1. C9H14N4O4 in P21: r²SCAN+rVV10 energy above the convex hull 224 meV/atom, cohesive energy 4.60 eV per atom, crystallographic density Dx 1.61 g/cm³